Simulation summary

harmonic transition-state theory on RPBE//rev-vdW-DF2 gives the reaction CNC(CH3)NC* → CH3CNC* + CN* on Ru(0001) a log10 of the forward rate coefficient in s⁻¹ at 200 °C of -7.0, a log10 of the forward rate coefficient in s⁻¹ at 300 °C of -3.7, a log10 of the forward rate coefficient in s⁻¹ at 400 °C of -1.3 and a log10 k_b (s⁻¹ per site, unit coverages) at 300 °C of 3.3. harmonic transition-state theory on rev-vdW-DF2 predicts that the elementary step Mo(CO)2(NO)* + * → Mo(CO)(NO)* + CO* on Mo(111) (remark: this method missed its lab check on barriers; further bonds break past the saddle) has a log10 of the forward rate coefficient in s⁻¹ at 200 °C of 12.2, a log10 of the forward rate coefficient in s⁻¹ at 300 °C of 12.4, a log10 of the forward rate coefficient in s⁻¹ at 400 °C of 12.4 and a log10 k_b (s⁻¹ per site, unit coverages) at 300 °C of 11.2. harmonic transition-state theory on rev-vdW-DF2 predicts that the reaction Rh(cod)* → Rh(cyclo[CH2CH2CHCHCH2CHCHCH])* + H* on Rh(111) precovered with 4.0 N per nm² (1.01 nm² cell, cod: 1,5-cyclooctadiene) (remark: this method missed its lab check on clean surfaces' barriers; the barrier may be too low, as DFT didn't follow the whole path) has a log10 of the forward rate coefficient in s⁻¹ at 200 °C of 3.0, a log10 of the forward rate coefficient in s⁻¹ at 300 °C of 4.8, a log10 of the forward rate coefficient in s⁻¹ at 400 °C of 6.0 and a log10 k_b (s⁻¹ per site, unit coverages) at 300 °C of 8.3. harmonic transition-state theory on rev-vdW-DF2 predicts that the reaction IrCl(CO)2* → IrCl(CO)* + CO* on Ir(111) (remark: this method missed its lab check on barriers) has a log10 of the forward rate coefficient in s⁻¹ at 200 °C of 8.8, a log10 of the forward rate coefficient in s⁻¹ at 300 °C of 9.6, a log10 of the forward rate coefficient in s⁻¹ at 400 °C of 10.1 and a log10 k_b (s⁻¹ per site, unit coverages) at 300 °C of 6.1. harmonic transition-state theory on rev-vdW-DF2 gives cleavage of hydrogen from surface-bound SiHI2, with SiI2 and H both staying adsorbed, on tetragonal WSi2(112) terminated by silicon (remark: this method missed its lab check on barriers; no saddle, as the path falls straight to the products) a log10 of the forward rate coefficient in s⁻¹ at 200 °C of 9.5, a log10 of the forward rate coefficient in s⁻¹ at 300 °C of 9.9 and a log10 of the forward rate coefficient in s⁻¹ at 400 °C of 10.3. harmonic transition-state theory on optB88-vdW//rev-vdW-DF2 gives the reaction Ta((CH3)3CN)(N(CH3)2)* → Ta(N(CH3)2)* + (CH3)3CN* on N-terminated ε-TaN(10-11) (remark: the same calculation in rev-vdW-DF2 missed its lab check on barriers; the saddle has no imaginary mode on a rigid slab) a log10 of the forward rate coefficient in s⁻¹ at 200 °C of 2.6, a log10 of the forward rate coefficient in s⁻¹ at 300 °C of 4.5, a log10 of the forward rate coefficient in s⁻¹ at 400 °C of 5.8 and a log10 k_b (s⁻¹ per site, unit coverages) at 300 °C of 5.7. harmonic transition-state theory on optB88-vdW//rev-vdW-DF2 predicts that the reaction N2H4* → 2 NH2* on N/Ti-terminated TiN(100) (remark: the same calculation in rev-vdW-DF2 missed its lab check on barriers) has a log10 of the forward rate coefficient in s⁻¹ at 200 °C of 10.5, a log10 of the forward rate coefficient in s⁻¹ at 300 °C of 11.0, a log10 of the forward rate coefficient in s⁻¹ at 400 °C of 11.4, a log10 k_b (s⁻¹ per site, unit coverages) at 300 °C of -6.3 and a log10 of the reactive uptake coefficient per gas-surface collision at T = 300 °C of 0.0. harmonic transition-state theory on rev-vdW-DF2 gives SiClOC(CH3)(CHC(CH3)(O))* → acac* + SiCl* on the Si-terminated CoSi2(111) surface (acac: acetylacetonate) (remark: this method missed its lab check on barriers) a log10 of the forward rate coefficient in s⁻¹ at 200 °C of 1.5, a log10 of the forward rate coefficient in s⁻¹ at 300 °C of 3.6, a log10 of the forward rate coefficient in s⁻¹ at 400 °C of 5.0 and a log10 k_b (s⁻¹ per site, unit coverages) at 300 °C of 5.6. harmonic transition-state theory on rev-vdW-DF2 gives SiH2CH3(a) → SiHCH3(a) + H(a) on the Si-terminated (111) face of TiSi2, Strukturbericht C54 (remark: this method missed its lab check on barriers) a log10 of the forward rate coefficient in s⁻¹ at 200 °C of 9.7, a log10 of the forward rate coefficient in s⁻¹ at 300 °C of 10.1, a log10 of the forward rate coefficient in s⁻¹ at 400 °C of 10.4 and a log10 k_b (s⁻¹ per site, unit coverages) at 300 °C of 8.3. harmonic transition-state theory on optB88-vdW//rev-vdW-DF2 predicts that dissociation of adsorbed AlH(CH3)2F into Al(CH3)2F* and H* on Al-terminated Al3Ti(110) (remark: the same calculation in rev-vdW-DF2 missed its lab check on barriers) has a log10 of the forward rate coefficient in s⁻¹ at 200 °C of 9.7, a log10 of the forward rate coefficient in s⁻¹ at 300 °C of 10.1, a log10 of the forward rate coefficient in s⁻¹ at 400 °C of 10.3 and a log10 k_b (s⁻¹ per site, unit coverages) at 300 °C of 11.6. harmonic transition-state theory on r2SCAN+rVV10//rev-vdW-DF2 predicts that the reaction IrCl3* + SiI3* → IrCl2* + SiClI3* on Si-terminated IrSi(011) (axes b < a < c) (remark: the same calculation in rev-vdW-DF2 missed its lab check on barriers; a bond is so stretched that an adsorbate may be little more than its pieces; a lower path, on which other bonds change too, may exist; the barrier may be far too high, as the path may not begin at the reactant's lowest pose; further bonds break past the saddle) has a log10 of the forward rate constant in s⁻¹ at 200 °C, per site at unit coverages of -1.9, a log10 of the forward rate constant in s⁻¹ at 300 °C, per site at unit coverages of 0.7 and a log10 of the forward rate constant in s⁻¹ at 400 °C, per site at unit coverages of 2.5. harmonic transition-state theory on optB88-vdW//rev-vdW-DF2 predicts that dissociation of adsorbed SiCl3F into adsorbed SiCl2F and an adsorbed Cl atom on Si-terminated MnP-type RhSi(011) (axes b < a < c) (remark: the same calculation in rev-vdW-DF2 missed its lab check on barriers; further bonds break past the saddle) has a log10 of the forward rate coefficient in s⁻¹ at 200 °C of 3.2, a log10 of the forward rate coefficient in s⁻¹ at 300 °C of 4.8, a log10 of the forward rate coefficient in s⁻¹ at 400 °C of 5.9, a log10 k_b (s⁻¹ per site, unit coverages) at 300 °C of -6.2 and a log10 of the reactive uptake coefficient per gas-surface collision at T = 300 °C of -7.0. harmonic transition-state theory on optB88-vdW//rev-vdW-DF2 gives dissociation of adsorbed AlH3I into AlH2I* and H* on Al-terminated Al3Ta(110) (remark: the same calculation in rev-vdW-DF2 missed its lab check on barriers) a log10 of the forward rate coefficient in s⁻¹ at 200 °C of 11.0, a log10 of the forward rate coefficient in s⁻¹ at 300 °C of 11.4, a log10 of the forward rate coefficient in s⁻¹ at 400 °C of 11.7 and a log10 k_b (s⁻¹ per site, unit coverages) at 300 °C of 12.7. harmonic transition-state theory on RPBE//rev-vdW-DF2 gives the dissociation of adsorbed SiH3SiH2SiH2 into adsorbed SiH3SiH2 and SiH2 on the Si-terminated Mo3Si(110) surface (remark: an adsorbate has partly split; further bonds break past the saddle) a log10 of the forward rate coefficient in s⁻¹ at 200 °C of 7.5, a log10 of the forward rate coefficient in s⁻¹ at 300 °C of 8.3, a log10 of the forward rate coefficient in s⁻¹ at 400 °C of 8.9 and a log10 k_b (s⁻¹ per site, unit coverages) at 300 °C of 2.3. harmonic transition-state theory on RPBE//rev-vdW-DF2 predicts that CH2CC(a) → CHCC(a) + H(a) on the Cu(111) facet has a log10 of the forward rate coefficient in s⁻¹ at 200 °C of -1.9, a log10 of the forward rate coefficient in s⁻¹ at 300 °C of 0.7, a log10 of the forward rate coefficient in s⁻¹ at 400 °C of 2.6 and a log10 k_b (s⁻¹ per site, unit coverages) at 300 °C of 7.5. harmonic transition-state theory on optB88-vdW//rev-vdW-DF2 predicts that NiCl* -> Ni* + Cl* on NiAl(110) terminated by both Al and Ni (remark: the same calculation in rev-vdW-DF2 missed its lab check on barriers) has a log10 of the forward rate coefficient in s⁻¹ at 200 °C of 8.0, a log10 of the forward rate coefficient in s⁻¹ at 300 °C of 8.8, a log10 of the forward rate coefficient in s⁻¹ at 400 °C of 9.4 and a log10 k_b (s⁻¹ per site, unit coverages) at 300 °C of 12.4. harmonic transition-state theory on rev-vdW-DF2 gives the reaction Ru(acac)2(CO)2* → Ru(CH3C(O)CC(CH3)O)(acac)(CO)2* + H* on Al-terminated RuAl(100) precovered with 1.9 acac per nm² (1.61 nm² cell, acac: acetylacetonate) (remark: this method missed its lab check on clean surfaces' barriers; the barrier may be too high, as the path starts above the reactants' lowest state; may be too fast, as any rise to the separated fragments isn't counted) a log10 of the forward rate coefficient in s⁻¹ at 200 °C of 4.3, a log10 of the forward rate coefficient in s⁻¹ at 300 °C of 5.6 and a log10 of the forward rate coefficient in s⁻¹ at 400 °C of 6.6. harmonic transition-state theory on optB88-vdW//rev-vdW-DF2 predicts that the reaction NH* → H* + N* on Ni-terminated δ-Ni2Si(100) (axes b < a < c) (remark: the same calculation in rev-vdW-DF2 missed its lab check on barriers) has a log10 of the forward rate coefficient in s⁻¹ at 200 °C of -1.2, a log10 of the forward rate coefficient in s⁻¹ at 300 °C of 1.4, a log10 of the forward rate coefficient in s⁻¹ at 400 °C of 3.2 and a log10 k_b (s⁻¹ per site, unit coverages) at 300 °C of 5.6.